Computed values

Task: estimate the r2SCAN with HSE06 band edges result for the point defect Ni$_{V}$ in LaV$_{2}$O$_{6}$(IO$_{3}$) (Pbcm) (site 4c at 0.47 0.25 0).
Answer: E(3+/2+) - E$_{VBM}$ 0.07 eV, E$_{CBM}$ - E(3+/2+) 3.88 eV, E(2+/+) - E$_{VBM}$ 0.84 eV, E$_{CBM}$ - E(2+/+) 3.11 eV, E(+/0) - E$_{VBM}$ 1.52 eV and E$_{CBM}$ - E(+/0) 2.43 eV

Q: What does r²SCAN give for the (0001) surface plane of BaScPd$_{2}$Ga$_{2}$ (P$\bar{3}$m1) (top layer half a plane of Ba, then PdGa)?
A: The specific surface energy is 0.80 J/m².

Task: estimate the r²SCAN result for the (100) surface plane of Ba$_{3}$Au$_{4}$In$_{4}$ (Immm) (top layer Ba$_{3}$Au$_{4}$In$_{4}$, then Ba$_{3}$Au$_{4}$In$_{4}$).
Answer: workfunction 3.30 eV

Q: What does HSE06 give for diffusion of the Sc$_{Zn}$-v$_{Zn}$ complex in ZnSe (zinc selenide) (F$\bar{4}$3m) (zinc-blende, q=-1)?
A: The energy barrier for three-dimensional migration is 1.34 eV and the maximum saddle-point energy of jumps in which the solute moves is 0.50 eV.

Task: estimate the r2SCAN+rVV10 result for Ba$_{4}$AsO (Cm).
Answer: exfoliation energy (E$_{exf}$) 36.1 meV Å⁻², E$_{exf}$ 180 meV per atom, monolayer density of states at the Fermi level 0.37 per eV per atom, vacuum level difference between the two sides of the monolayer 0.42 eV and monolayer total magnetic moment 0.33 μB per formula unit

Task: estimate the r2SCAN+rVV10 with HSE06 band edges result for the point defect H$_{i}$ in zincblende gallium antimonide (F$\bar{4}$3m).
Answer: E(+/-) - E$_{VBM}$ 0.37 eV and E$_{CBM}$ - E(+/-) 0.51 eV

Q: What does HSE06 give for the (100) surface plane of cubic aluminum antimonide (top layer half a plane of Al, then Sb, from the bulk band edges)?
A: The IP is 5.25 eV.
In the lab, AlSb (F-43m) shows an ionisation energy of 5.2 eV.

Q: What does HSE06 give for the point defect F$_{O}$ in BaZn$_{2}$Si$_{2}$O$_{7}$ (Cmcm) (site 16h at 0.13 0.31 0.54)?
A: The E(+/-) - E$_{VBM}$ is 4.53 eV and the E$_{CBM}$ - E(+/-) is 0.74 eV.

Task: estimate the r2SCAN with HSE06 band edges result for interstitial O in Ag3BO3 (R-3c) (remark: further charges may be stable).
Answer: no-phonon line energy for electron trapping by the defect in charge state -1 0.93 eV, lattice reorganization energy λ (e⁻ capture, initial q = -1) 0.80 eV, average phonon energy ⟨ħω⟩ for electron trapping at a defect of charge -1 56 meV and classical barrier for electron capture by multiphonon emission at a center of charge -1 0.01 eV

Task: estimate the r2SCAN with HSE06 band edges result for the point defect Si$_{Ga}$ in Ga$_{3}$AlN$_{4}$ (P$\bar{4}$3m) (in the growth that favours it most).
Answer: defect formation energy at mid-gap -0.57 eV

Task: estimate the r2SCAN+rVV10 result for the (001) surface plane of Y$_{5}$Bi$_{4}$Se (I4/m) (top layer Y$_{5}$Bi$_{4}$Se, then Y$_{5}$Bi$_{4}$Se).
Answer: isotropic surface stress f (tensile positive) 1.3 N/m

Task: estimate the HSE06 result for the (110) surface of Zn8Se7S (F-43m) (ending in Zn4Se4 over Zn4Se3S, from the bulk band edges).
Answer: E$_{vac}$ − E$_{CBM}$ 3.87 eV

Q: What does r2SCAN+U give for CrTa2O6 (P42/mnm)?
A: The chromium site moment is 2.83 μ_B and the tantalum site moment is 0.14 μ_B.

Q: What does r2SCAN+U give for the (131) surface of YWO4 (Cmmm) (ending in O over YWO2)?
A: The site-projected magnetic moment of the outermost W atoms is 0.36 μ_B.

Task: estimate the r²SCAN result for the (Be$_{Al}$ + Si$_{Al}$) complex in wurtzite aluminum nitride.
Answer: E(+/0) - E$_{VBM}$ -0.03 eV

Task: estimate the HSE06 result for the point defect O$_{P}$ in Sr$_{2}$ZnP$_{2}$ (Cmc2$_{1}$) (site 4a at 0 0.44 0.8).
Answer: E(+/0) - E$_{VBM}$ 1.37 eV, E$_{CBM}$ - E(+/0) 0.18 eV, E(0/-) - E$_{VBM}$ 1.40 eV and E$_{CBM}$ - E(0/-) 0.15 eV

Q: What does r2SCAN with HSE06 band edges give for the point defect N$_{Al}$ in CuAu-ordered GaAlN$_{2}$?
A: The PL band width W(300 K) for hole capture by the 0 state is 0.65 eV.

Task: estimate the r2SCAN+rVV10 result for FeTa$_{2}$S$_{4}$ (P$\bar{3}$m1).
Answer: monolayer thickness excluding van der Waals radii 9.34 angstrom, strain ε of the layer when freed from the bulk 0.0 %, d$_{interlayer}$ (bulk) 12.30 angstrom and shortest interlayer contact distance d$_{min}$ 3.52 angstrom

Q: What does r2SCAN+rVV10 give for BaAgSeBr (R-3m)?
A: The strain ε of the layer when freed from the bulk is -0.6 %, the d$_{interlayer}$ (bulk) is 13.41 angstrom and the shortest interlayer contact distance d$_{min}$ is 3.84 angstrom.

Task: estimate the r²SCAN result for the (010) surface plane of Mn$_{5}$Si (Cmmm) (top layer Mn, then Si).
Answer: workfunction 3.80 eV

Task: estimate the r2SCAN with HSE06 band edges result for the point defect Br$_{S}$ in tetragonal palladium sulfide (in the growth that favours it most).
Answer: ΔE$_{f}$(q = +1) with the Fermi energy at the VBM 0.13 eV and ΔE$_{f}$(q = 0) with the Fermi energy at the VBM 0.96 eV

Q: What does r2SCAN with HSE06 band edges give for the point defect P$_{i}$ in Ga$_{7}$AlP$_{8}$ (F$\bar{4}$3m) (in the growth that favours it most)?
A: The ΔE$_{f}$(q = +1) with the Fermi energy at the VBM is 2.61 eV, the ΔE$_{f}$(q = 0) with the Fermi energy at the VBM is 3.56 eV and the ΔE$_{f}$(q = -1) with the Fermi energy at the VBM is 4.85 eV.

Task: estimate the r²SCAN result for the (10-10) surface of YZnGe (P63/mmc) (ending in 0.5 Y (out of 2 Y) over Zn (out of ZnGe), Ge (out of ZnGe), 1.5 Y (out of 2 Y) and ZnGe).
Answer: workfunction 3.20 eV

Q: What does r2SCAN with HSE06 band edges give for interstitial Ti in ZrTiO4 (P2/c) (remark: further charges may be stable)?
A: The E(+/0) - E$_{VBM}$ is 3.88 eV and the E$_{CBM}$ - E(+/0) is 0.86 eV.